Relaxed structures from a DFT study of interstitial S at the 90° Shockley partial in Si (Fd-3m)

They can include metastable forms and reference structures, such as a clean host or a free molecule. Learned potentials proposed many of the starting structures, and made any amorphous part.

The defect in the dipole's cell (SSi576, charge -2, net moment 0.1 μB), relaxed in r2SCAN:
577
Lattice="18.8433 -18.9121 -0.0004 21.0148 18.9121 -0.0003 0 0 15.3992" pbc="T T T"
Si 16.474 -12.987 0.049
Si 23.093 -12.989 0.044
Si 18.685 -12.203 0.04
Si 25.264 -12.153 0.036
Si 11.958 -9.815 0.035
Si 18.635 -9.846 -0.002
Si 14.19 -9.027 0.001
Si 9.702 -5.79 0.047
Si 28.491 9.855 0.033
Si 15.164 12.18 0.034
Si 21.753 12.213 0.038
Si 17.34 13.008 0.042
Si 23.969 12.999 0.047
Si 21.029 -16.152 0.101
Si 16.606 -15.346 0.091
Si 7.474 -6.659 0.051
Si 9.694 -3.374 0.068
Si 31.771 -2.852 0.129
Si 5.07 -2.749 0.107
Si 35.422 2.765 0.112
Si 8.656 2.897 0.128
Si 4.358 3.571 0.101
Si 31.319 3.609 0.122
Si 30.78 5.907 0.056
Si 33.015 6.716 0.055
Si 17.241 15.36 0.096
Si 23.873 15.359 0.091
Si 19.42 16.164 0.099
Si 37.958 -0.39 0.184
Si 2.492 0.402 0.189
Si 35.705 0.404 0.246
Si 4.746 -0.392 0.255
S 29.8 2.166 0.424
Si 31.272 -0.569 0.498
Si 9.097 0.618 0.528
Si 28.988 -0.628 1.402
Si 11.361 0.624 1.434
Si 15.733 -0.399 1.696
Si 24.59 0.387 1.718
Si 26.352 -5.934 1.847
Si 26.394 -3.601 1.807
Si 13.139 -3.478 1.826
Si 19.865 -3.544 1.834
Si 28.607 -2.907 1.78
Si 15.434 -2.743 1.822
Si 22.092 -2.743 1.824
Si 22.346 -0.394 1.772
Si 17.985 0.395 1.758
Si 18.271 2.742 1.818
Si 11.781 2.907 1.785
Si 13.993 3.596 1.804
Si 20.499 3.554 1.831
Si 14.057 5.935 1.843
Si 15.309 -9.822 1.934
Si 21.945 -9.845 1.919
Si 28.522 -9.793 1.865
Si 17.535 -9.046 1.921
Si 24.139 -9.039 1.909
Si 30.733 -6.778 1.859
Si 17.549 -6.687 1.879
Si 24.146 -6.698 1.868
Si 13.077 -5.856 1.881
Si 19.776 -5.901 1.87
Si 24.826 2.743 1.864
Si 27.076 3.491 1.871
Si 20.625 5.912 1.867
Si 27.312 5.861 1.87
Si 16.261 6.707 1.865
Si 22.856 6.704 1.877
Si 9.693 6.803 1.861
Si 16.281 9.053 1.906
Si 22.896 9.066 1.917
Si 11.905 9.817 1.865
Si 25.129 9.849 1.929
Si 18.477 9.859 1.917
Si 17.729 -16.142 2.032
Si 19.92 -15.349 2.021
Si 13.143 -12.987 1.997
Si 19.799 -12.994 1.973
Si 15.357 -12.186 1.973
Si 21.993 -12.198 1.964
Si 10.812 -9.028 1.961
Si 10.821 -6.625 1.962
Si 32.911 -5.968 1.964
Si 6.318 -5.887 1.982
Si 32.85 -3.636 2.034
Si 6.247 -3.514 2.019
Si 34.986 -2.756 2.033
Si 8.467 -2.649 2.029
Si 5.452 2.77 2.036
Si 7.577 3.664 2.04
Si 7.515 5.995 1.968
Si 29.588 6.622 1.972
Si 29.604 9.028 1.96
Si 18.439 12.213 1.961
Si 25.106 12.219 1.966
Si 20.639 13.005 1.969
Si 20.536 15.36 2.017
Si 22.735 16.151 2.024
Si 1.421 -0.4 2.108
Si 39.029 0.408 2.106
Si 32.233 2.738 2.129
Si 34.395 3.57 2.097
Si 34.62 -0.409 2.186
Si 5.812 0.421 2.205
Si 32.348 0.347 2.346
Si 8.091 -0.311 2.388
Si 12.373 -0.308 3.429
Si 28.01 0.302 3.403
Si 25.715 -0.396 3.6
Si 14.661 0.403 3.597
Si 29.632 -3.733 3.729
Si 23.176 -3.528 3.749
Si 25.397 -2.74 3.723
Si 12.019 -2.649 3.744
Si 19.047 -0.403 3.696
Si 21.286 0.409 3.703
Si 28.388 2.649 3.678
Si 14.995 2.747 3.722
Si 17.213 3.541 3.748
Si 10.78 3.759 3.735
Si 25.227 -9.821 3.838
Si 20.856 -9.044 3.84
Si 27.424 -9.045 3.794
Si 14.188 -6.67 3.812
Si 20.873 -6.687 3.799
Si 27.419 -6.725 3.775
Si 29.638 -6.039 3.772
Si 16.439 -5.903 3.799
Si 23.085 -5.884 3.789
Si 16.53 -3.543 3.755
Si 18.782 -2.753 3.755
Si 21.546 2.759 3.772
Si 23.784 3.552 3.793
Si 17.324 5.898 3.787
Si 23.958 5.912 3.799
Si 10.786 6.065 3.774
Si 13.003 6.744 3.772
Si 19.537 6.704 3.798
Si 26.217 6.678 3.809
Si 13.003 9.066 3.791
Si 19.57 9.062 3.837
Si 15.199 9.843 3.835
Si 21.785 9.854 3.848
Si 16.483 -12.981 3.907
Si 23.094 -12.99 3.895
Si 18.692 -12.195 3.894
Si 25.265 -12.154 3.887
Si 11.931 -9.848 3.885
Si 18.644 -9.837 3.851
Si 14.168 -9.047 3.852
Si 7.473 -6.657 3.902
Si 9.701 -5.79 3.898
Si 9.693 -3.374 3.918
Si 30.752 3.391 3.881
Si 30.729 5.797 3.899
Si 32.961 6.668 3.904
Si 26.251 9.057 3.851
Si 28.49 9.857 3.884
Si 15.163 12.178 3.883
Si 21.753 12.214 3.889
Si 17.339 13.008 3.892
Si 23.969 12.999 3.898
Si 17.24 15.36 3.949
Si 23.873 15.358 3.942
Si 21.029 -16.152 3.955
Si 16.644 -15.337 3.976
Si 31.76 -2.861 3.962
Si 5.069 -2.749 3.957
Si 37.953 -0.395 4.034
Si 2.492 0.401 4.04
Si 35.477 2.765 4.02
Si 8.656 2.898 3.976
Si 4.359 3.57 3.952
Si 19.421 16.161 3.951
Si 4.745 -0.393 4.105
Si 35.699 0.398 4.093
Si 31.323 -0.572 4.348
Si 9.095 0.618 4.378
Si 29.048 -0.596 5.269
Si 11.358 0.624 5.284
Si 15.727 -0.402 5.548
Si 24.645 0.407 5.549
Si 28.636 -2.881 5.631
Si 22.387 -0.381 5.609
Si 17.979 0.395 5.614
Si 11.778 2.907 5.635
Si 27.278 3.473 5.64
Si 28.523 -9.793 5.716
Si 30.732 -6.777 5.708
Si 17.548 -6.693 5.728
Si 24.158 -6.685 5.717
Si 13.074 -5.859 5.732
Si 19.778 -5.898 5.719
Si 26.363 -5.914 5.695
Si 26.42 -3.574 5.654
Si 13.136 -3.48 5.678
Si 19.878 -3.54 5.68
Si 15.428 -2.745 5.673
Si 22.111 -2.731 5.67
Si 18.262 2.743 5.677
Si 24.962 2.749 5.666
Si 13.989 3.597 5.653
Si 20.485 3.557 5.697
Si 14.055 5.936 5.693
Si 20.626 5.914 5.72
Si 27.339 5.854 5.72
Si 16.26 6.709 5.716
Si 22.86 6.707 5.73
Si 9.694 6.802 5.711
Si 11.905 9.818 5.714
Si 13.101 -13.019 5.834
Si 19.805 -12.99 5.825
Si 15.327 -12.209 5.82
Si 21.998 -12.192 5.815
Si 15.294 -9.84 5.781
Si 21.951 -9.838 5.77
Si 17.524 -9.054 5.769
Si 10.811 -9.029 5.81
Si 24.145 -9.029 5.758
Si 10.821 -6.626 5.811
Si 32.909 -5.964 5.811
Si 6.319 -5.886 5.832
Si 7.516 5.995 5.818
Si 29.595 6.626 5.808
Si 29.608 9.029 5.809
Si 16.279 9.055 5.756
Si 22.898 9.068 5.769
Si 25.129 9.849 5.781
Si 18.476 9.86 5.767
Si 18.438 12.214 5.812
Si 25.107 12.219 5.818
Si 20.638 13.006 5.82
Si 17.751 -16.139 5.899
Si 19.937 -15.345 5.883
Si 32.842 -3.63 5.878
Si 6.247 -3.514 5.869
Si 34.979 -2.75 5.88
Si 8.466 -2.649 5.878
Si 31.963 2.664 5.865
Si 5.457 2.769 5.885
Si 34.197 3.522 5.871
Si 7.581 3.663 5.889
Si 20.534 15.361 5.869
Si 22.734 16.151 5.875
Si 1.42 -0.401 5.958
Si 34.621 -0.401 6.044
Si 39.028 0.408 5.954
Si 5.812 0.42 6.054
Si 8.09 -0.31 6.238
Si 32.335 0.326 6.224
Si 12.368 -0.308 7.277
Si 28.026 0.317 7.274
Si 25.73 -0.386 7.449
Si 14.654 0.404 7.446
Si 19.064 -0.403 7.538
Si 21.311 0.412 7.538
Si 27.426 -9.04 7.642
Si 20.874 -6.686 7.647
Si 27.421 -6.719 7.623
Si 29.639 -6.037 7.622
Si 16.438 -5.905 7.646
Si 23.088 -5.879 7.636
Si 29.639 -3.731 7.584
Si 16.534 -3.545 7.602
Si 23.183 -3.522 7.596
Si 18.789 -2.751 7.6
Si 25.407 -2.731 7.571
Si 12.015 -2.65 7.593
Si 14.986 2.747 7.573
Si 28.389 2.657 7.577
Si 21.602 2.761 7.598
Si 17.199 3.544 7.598
Si 23.865 3.549 7.601
Si 10.78 3.758 7.586
Si 17.323 5.9 7.636
Si 23.972 5.91 7.645
Si 10.786 6.064 7.624
Si 13.003 6.745 7.623
Si 19.536 6.707 7.647
Si 13.002 9.067 7.642
Si 16.467 -12.99 7.749
Si 23.098 -12.987 7.745
Si 18.682 -12.2 7.74
Si 25.268 -12.151 7.737
Si 11.927 -9.855 7.734
Si 18.639 -9.841 7.698
Si 25.23 -9.817 7.687
Si 14.164 -9.052 7.701
Si 20.852 -9.044 7.688
Si 14.188 -6.673 7.659
Si 9.701 -5.79 7.747
Si 30.719 5.793 7.745
Si 26.228 6.671 7.654
Si 19.569 9.065 7.687
Si 26.258 9.053 7.698
Si 15.197 9.848 7.685
Si 21.785 9.856 7.698
Si 28.493 9.855 7.732
Si 15.16 12.185 7.734
Si 21.753 12.215 7.739
Si 17.337 13.01 7.742
Si 23.969 13 7.747
Si 21.05 -16.15 7.805
Si 16.571 -15.349 7.793
Si 7.474 -6.659 7.751
Si 9.692 -3.375 7.767
Si 31.768 -2.871 7.824
Si 5.07 -2.749 7.807
Si 35.369 2.761 7.81
Si 8.656 2.897 7.828
Si 30.73 3.378 7.764
Si 4.373 3.573 7.803
Si 32.95 6.659 7.752
Si 17.232 15.362 7.798
Si 23.874 15.358 7.791
Si 19.413 16.165 7.799
Si 37.95 -0.388 7.883
Si 2.494 0.401 7.888
Si 35.692 0.405 7.947
Si 4.747 -0.394 7.955
Si 31.321 -0.592 8.218
Si 9.095 0.617 8.229
Si 29.05 -0.602 9.134
Si 11.358 0.624 9.135
Si 15.73 -0.4 9.39
Si 17.98 0.396 9.449
Si 24.647 0.408 9.395
Si 26.363 -5.914 9.544
Si 26.418 -3.574 9.505
Si 13.138 -3.479 9.524
Si 19.878 -3.542 9.527
Si 28.634 -2.886 9.485
Si 15.431 -2.744 9.518
Si 22.111 -2.732 9.516
Si 22.386 -0.384 9.456
Si 18.27 2.743 9.51
Si 24.964 2.751 9.522
Si 11.777 2.907 9.487
Si 27.272 3.48 9.519
Si 13.987 3.597 9.505
Si 20.498 3.556 9.515
Si 14.055 5.936 9.543
Si 15.293 -9.842 9.629
Si 21.95 -9.839 9.617
Si 28.524 -9.792 9.564
Si 17.523 -9.056 9.617
Si 24.145 -9.029 9.606
Si 30.732 -6.775 9.56
Si 17.548 -6.694 9.575
Si 24.157 -6.685 9.565
Si 13.075 -5.857 9.579
Si 19.777 -5.9 9.566
Si 20.63 5.913 9.564
Si 27.34 5.859 9.58
Si 16.259 6.711 9.565
Si 22.864 6.704 9.573
Si 9.694 6.803 9.561
Si 16.279 9.056 9.605
Si 22.899 9.066 9.616
Si 11.905 9.819 9.565
Si 25.132 9.848 9.626
Si 18.476 9.861 9.616
Si 17.737 -16.14 9.709
Si 19.927 -15.346 9.71
Si 13.099 -13.02 9.681
Si 19.802 -12.991 9.668
Si 15.326 -12.211 9.666
Si 21.996 -12.193 9.661
Si 10.812 -9.028 9.659
Si 10.822 -6.625 9.66
Si 32.91 -5.963 9.668
Si 6.319 -5.887 9.681
Si 32.841 -3.629 9.745
Si 6.247 -3.515 9.719
Si 34.978 -2.749 9.735
Si 8.467 -2.649 9.729
Si 31.961 2.66 9.737
Si 5.459 2.77 9.738
Si 34.192 3.521 9.724
Si 7.583 3.664 9.742
Si 7.517 5.996 9.668
Si 29.598 6.627 9.659
Si 29.61 9.03 9.658
Si 18.437 12.215 9.661
Si 25.108 12.218 9.665
Si 20.637 13.007 9.669
Si 20.533 15.363 9.715
Si 22.733 16.152 9.722
Si 1.42 -0.399 9.806
Si 39.029 0.41 9.801
Si 34.62 -0.4 9.897
Si 5.814 0.421 9.904
Si 8.091 -0.311 10.089
Si 32.332 0.322 10.087
Si 12.373 -0.308 11.128
Si 28.013 0.305 11.123
Si 25.713 -0.395 11.301
Si 14.661 0.403 11.293
Si 29.634 -3.731 11.44
Si 16.531 -3.544 11.448
Si 23.177 -3.528 11.444
Si 18.783 -2.752 11.443
Si 25.399 -2.739 11.422
Si 12.019 -2.649 11.442
Si 19.048 -0.402 11.379
Si 21.287 0.411 11.374
Si 28.4 2.643 11.439
Si 14.996 2.747 11.418
Si 21.566 2.759 11.435
Si 17.213 3.541 11.44
Si 23.813 3.551 11.425
Si 10.78 3.759 11.438
Si 18.642 -9.839 11.545
Si 25.228 -9.82 11.535
Si 14.167 -9.049 11.549
Si 20.854 -9.045 11.536
Si 27.424 -9.043 11.491
Si 14.188 -6.671 11.507
Si 20.873 -6.688 11.495
Si 27.42 -6.723 11.471
Si 29.639 -6.038 11.474
Si 16.438 -5.904 11.493
Si 23.085 -5.884 11.485
Si 17.324 5.898 11.483
Si 23.966 5.911 11.494
Si 10.786 6.065 11.475
Si 13.004 6.745 11.472
Si 19.538 6.704 11.493
Si 26.223 6.678 11.507
Si 13.003 9.066 11.491
Si 19.57 9.062 11.535
Si 26.255 9.057 11.548
Si 15.198 9.845 11.536
Si 21.785 9.855 11.545
Si 21.029 -16.151 11.648
Si 16.618 -15.342 11.622
Si 16.476 -12.985 11.593
Si 23.094 -12.989 11.593
Si 18.687 -12.197 11.587
Si 25.265 -12.153 11.585
Si 11.931 -9.85 11.582
Si 7.475 -6.657 11.601
Si 9.702 -5.789 11.596
Si 9.694 -3.374 11.617
Si 35.442 2.761 11.621
Si 30.742 3.389 11.642
Si 4.359 3.571 11.648
Si 30.728 5.797 11.594
Si 32.96 6.666 11.601
Si 28.494 9.857 11.581
Si 15.163 12.18 11.585
Si 21.753 12.214 11.587
Si 17.339 13.009 11.592
Si 23.969 13 11.595
Si 17.238 15.361 11.648
Si 23.873 15.359 11.639
Si 19.419 16.163 11.649
Si 31.758 -2.853 11.685
Si 5.069 -2.749 11.656
Si 37.957 -0.391 11.732
Si 2.491 0.402 11.737
Si 8.657 2.898 11.68
Si 4.745 -0.392 11.804
Si 35.706 0.403 11.794
Si 31.3 -0.569 12.087
Si 9.097 0.618 12.079
Si 28.996 -0.605 13.002
Si 11.361 0.623 12.984
Si 15.732 -0.401 13.243
Si 24.595 0.39 13.235
Si 28.621 -2.896 13.342
Si 22.349 -0.386 13.293
Si 17.986 0.395 13.303
Si 24.878 2.742 13.344
Si 11.781 2.907 13.336
Si 27.157 3.493 13.28
Si 28.522 -9.792 13.415
Si 30.734 -6.778 13.409
Si 17.548 -6.69 13.423
Si 24.149 -6.694 13.414
Si 13.077 -5.856 13.428
Si 19.775 -5.9 13.414
Si 26.357 -5.927 13.392
Si 26.404 -3.591 13.356
Si 13.139 -3.478 13.374
Si 19.867 -3.542 13.372
Si 15.432 -2.744 13.368
Si 22.095 -2.739 13.36
Si 18.272 2.744 13.363
Si 13.994 3.595 13.353
Si 20.498 3.555 13.372
Si 14.057 5.935 13.392
Si 20.626 5.912 13.414
Si 27.331 5.863 13.433
Si 16.261 6.707 13.414
Si 22.858 6.705 13.421
Si 9.693 6.803 13.411
Si 11.905 9.817 13.414
Si 13.127 -13.002 13.524
Si 19.799 -12.993 13.519
Si 15.346 -12.196 13.514
Si 21.994 -12.196 13.511
Si 15.304 -9.829 13.477
Si 21.946 -9.843 13.466
Si 10.816 -9.027 13.509
Si 17.53 -9.05 13.466
Si 24.141 -9.036 13.455
Si 10.823 -6.624 13.509
Si 32.911 -5.963 13.514
Si 6.319 -5.886 13.531
Si 32.134 2.694 13.527
Si 34.319 3.544 13.527
Si 7.515 5.995 13.517
Si 29.601 6.625 13.504
Si 29.608 9.03 13.509
Si 16.281 9.053 13.455
Si 22.897 9.067 13.465
Si 18.478 9.859 13.465
Si 25.128 9.851 13.475
Si 18.439 12.213 13.51
Si 25.107 12.221 13.515
Si 20.639 13.006 13.519
Si 17.73 -16.141 13.568
Si 19.921 -15.348 13.565
Si 32.846 -3.63 13.591
Si 6.247 -3.514 13.569
Si 34.983 -2.75 13.582
Si 8.467 -2.649 13.578
Si 5.451 2.769 13.585
Si 7.577 3.663 13.59
Si 20.536 15.361 13.565
Si 22.735 16.152 13.572
Si 1.422 -0.4 13.656
Si 34.628 -0.401 13.742
Si 39.03 0.409 13.652
Si 5.812 0.421 13.753
Si 8.09 -0.31 13.938
Si 32.355 0.342 13.935
Si 12.373 -0.308 14.977
Si 27.761 0.144 14.971
Si 14.662 0.403 15.145
Si 25.542 -0.519 15.157
Si 19.055 -0.402 15.237
Si 21.299 0.41 15.237
Si 27.423 -9.043 15.342
Si 20.852 -6.708 15.346
Si 27.419 -6.723 15.323
Si 29.639 -6.041 15.321
Si 16.447 -5.896 15.345
Si 23.059 -5.92 15.336
Si 29.646 -3.736 15.288
Si 23.117 -3.578 15.295
Si 16.535 -3.538 15.3
Si 25.323 -2.833 15.274
Si 12.019 -2.65 15.292
Si 18.789 -2.75 15.299
Si 27.779 2.479 15.267
Si 14.996 2.746 15.27
Si 21.572 2.76 15.295
Si 17.214 3.541 15.293
Si 23.819 3.553 15.299
Si 10.781 3.758 15.285
Si 17.324 5.898 15.334
Si 23.956 5.912 15.344
Si 10.786 6.064 15.324
Si 13.004 6.744 15.322
Si 19.537 6.703 15.345
Si 13.003 9.065 15.341
Si 25.226 -9.819 15.386
Si 20.845 -9.059 15.387
Si 14.199 -6.655 15.358
Si 26.209 6.682 15.353
Si 19.57 9.062 15.386
Si 26.251 9.061 15.396
Si 15.199 9.844 15.384
Si 21.786 9.854 15.396
